When TiNb6Se13 (space group Pm) is calculated with r2SCAN+rVV10, the density is 5.08 g/cm^3, the energy relative to competing phases is 48 meV per atom, the E_coh is 5.06 eV atom⁻¹ and the Fermi-level density of states is 0.30 per eV per atom. We ran r2SCAN on Co3FeMn2Si2 (space group Pn-3m) and found that its density is 7.66 g/cm^3, its energy relative to competing phases is 44 meV per atom, its E_coh is 4.72 eV atom⁻¹ and its Fermi-level density of states is 0.45 per eV per atom. When RbB4CN3 (space group C2/c) is calculated with r2SCAN, the density is 2.36 g/cm^3, the energy relative to competing phases is 0 meV per atom and the E_coh is 6.27 eV atom⁻¹. We ran r2SCAN+rVV10 on Sn9O14 (space group P2/c) and found that its density is 6.63 g/cm^3, its energy relative to competing phases is 37 meV per atom and its E_coh is 4.84 eV atom⁻¹. When Cs4Mo4TeO32S7 (space group P3) is calculated with r2SCAN+U, the density is 3.76 g/cm^3 and the energy relative to competing phases is 41 meV per atom. When Tl2NiW2Nb4 (space group I4/mmm) is calculated with r2SCAN, the density is 11.90 g/cm^3, the energy relative to competing phases is 220 meV per atom, the E_coh is 5.47 eV atom⁻¹ and the Fermi-level density of states is 0.54 per eV per atom. We ran r2SCAN+rVV10 on KGaGe (space group P4/nmm) and found that its density is 4.00 g/cm^3, its energy relative to competing phases is 57 meV per atom, its E_coh is 2.90 eV atom⁻¹ and its Fermi-level density of states is 0.17 per eV per atom. We ran r2SCAN on Co2ZrHfLi2Si2 (space group P-4m2) and found that its density is 7.33 g/cm^3, its energy relative to competing phases is 69 meV per atom and its E_coh is 4.79 eV atom⁻¹. When Pt4Co5Mn (space group C2) is calculated with r2SCAN, the density is 14.25 g/cm^3, the energy relative to competing phases is 60 meV per atom, the E_coh is 5.16 eV atom⁻¹ and the Fermi-level density of states is 0.53 per eV per atom. We ran r2SCAN on GaAuO2 (space group R-3m) and found that its density is 10.31 g/cm^3, its energy relative to competing phases is 3 meV per atom and its E_coh is 4.32 eV atom⁻¹. We ran r2SCAN on Fe2P (space group R-3m) and found that its density is 6.19 g/cm^3, its energy relative to competing phases is 120 meV per atom, its E_coh is 4.44 eV atom⁻¹ and its Fermi-level density of states is 0.86 per eV per atom. Experimentally, Fe2P (P-62m) has a density of 6.8 g/cm³ (300 K). When CaLaSc3RuSn2 (space group P4/mmm) is calculated with r2SCAN, the density is 5.21 g/cm^3, the energy relative to competing phases is -11 meV per atom, the E_coh is 4.61 eV atom⁻¹ and the Fermi-level density of states is 0.27 per eV per atom. We ran r2SCAN+rVV10 on WZn3O6 (space group C2/c) and found that its density is 7.04 g/cm^3, its energy relative to competing phases is 85 meV per atom and its E_coh is 4.95 eV atom⁻¹. We ran r2SCAN on HfMnPb (space group P4/nmm) and found that its density is 10.59 g/cm^3, its E_coh is 4.15 eV atom⁻¹ and its Fermi-level density of states is 0.32 per eV per atom. We ran r2SCAN+rVV10 on Na3As (space group Cmcm) and found that its density is 2.38 g/cm^3 and its E_coh is 2.03 eV atom⁻¹. As measured, Na3As (hexagonal, P63/mmc) has a density of 2.328 g/cm³. We ran r2SCAN on Pt2CoFe (space group I4/mmm) and found that its density is 15.35 g/cm^3, its energy relative to competing phases is -28 meV per atom, its E_coh is 5.48 eV atom⁻¹ and its Fermi-level density of states is 0.43 per eV per atom. When Hf3ZrNi4 (space group Imm2) is calculated with r2SCAN, the density is 11.10 g/cm^3, the energy relative to competing phases is 1 meV per atom, the E_coh is 5.91 eV atom⁻¹ and the Fermi-level density of states is 0.52 per eV per atom. When La2RuVO6 (space group P21/c) is calculated with r2SCAN, the density is 7.16 g/cm^3, the energy relative to competing phases is 143 meV per atom and the E_coh is 6.44 eV atom⁻¹. When Al5AgS8 (space group Pmma) is calculated with r2SCAN+rVV10, the density is 3.23 g/cm^3, the energy relative to competing phases is -6 meV per atom and the E_coh is 4.48 eV atom⁻¹. Measurements on Ag0.5Al2.5S4 (alloy, spinel, Fd-3m) find a density of 3.26 g/cm³ (X-ray density). We ran r2SCAN+rVV10 on In2AuLi (space group Fm-3m) and found that its density is 9.42 g/cm^3, its energy relative to competing phases is 76 meV per atom, its E_coh is 2.99 eV atom⁻¹ and its Fermi-level density of states is 0.25 per eV per atom. We ran r2SCANh on Sn16PbBe8Mg7P32 (space group P-4) and found that its density is 3.86 g/cm^3. When Ca2LaCd2Ge2O12As (space group I41/acd) is calculated with r2SCAN, the density is 5.39 g/cm^3, the energy relative to competing phases is 31 meV per atom and the E_coh is 5.04 eV atom⁻¹. We ran r2SCAN+U on perovskite NiGdO3 (space group Pnma) and found that its density is 8.08 g/cm^3 and its energy relative to competing phases is -23 meV per atom. We ran r2SCAN on Be5Os (space group F-43m) and found that its density is 7.41 g/cm^3, its energy relative to competing phases is 110 meV per atom, its E_coh is 4.70 eV atom⁻¹ and its Fermi-level density of states is 0.55 per eV per atom. We ran r2SCAN on Rh3Re2W (space group Pmma) and found that its density is 16.84 g/cm^3, its energy relative to competing phases is 27 meV per atom, its E_coh is 6.76 eV atom⁻¹ and its Fermi-level density of states is 0.48 per eV per atom. When Ga2BeO4 (space group Pnma) is calculated with r2SCAN, the density is 5.59 g/cm^3, the energy relative to competing phases is 7 meV per atom and the E_coh is 5.31 eV atom⁻¹. We ran r2SCAN on LaBiGeO6 (space group P312) and found that its density is 6.83 g/cm^3, its energy relative to competing phases is 46 meV per atom and its E_coh is 5.07 eV atom⁻¹. When Hg2Ir3Sc4 (space group R-3m) is calculated with r2SCAN, the density is 10.94 g/cm^3, the energy relative to competing phases is 138 meV per atom, the E_coh is 5.00 eV atom⁻¹ and the Fermi-level density of states is 0.42 per eV per atom. When Hf6BiN2 (space group C2221) is calculated with r2SCAN, the density is 13.55 g/cm^3, the energy relative to competing phases is 2 meV per atom, the E_coh is 6.54 eV atom⁻¹ and the Fermi-level density of states is 0.29 per eV per atom. When Fe2Ba3O6 (space group I4/mmm) is calculated with r2SCAN+U, the density is 5.98 g/cm^3 and the energy relative to competing phases is -14 meV per atom. When ReHf15C16 (space group Im-3m) is calculated with r2SCAN, the density is 12.91 g/cm^3, the energy relative to competing phases is 47 meV per atom, the E_coh is 8.00 eV atom⁻¹ and the Fermi-level density of states is 0.33 per eV per atom. We ran r2SCAN on AlAgY2O5 (space group P-6m2) and found that its density is 5.24 g/cm^3, its energy relative to competing phases is 64 meV per atom and its E_coh is 6.27 eV atom⁻¹.